Simulation summary

Calculations on orthorhombic BaSrMg4Au2Ag2 in Amm2 with DFT (PBEsol) yield a formation enthalpy of -0.41 eV atom⁻¹.
With HSE06 hybrid DFT, we obtain for Sc4HfNbCo6 in I4/mmm a formation enthalpy of -0.48 eV atom⁻¹.
Calculations on RuAuSn4 in P4/mmm with HSE06 hybrid DFT yield a formation enthalpy of -0.15 eV atom⁻¹.
With r2SCAN meta-GGA, we obtain for MgZrIrGa in F-43m a formation enthalpy of -0.66 eV atom⁻¹.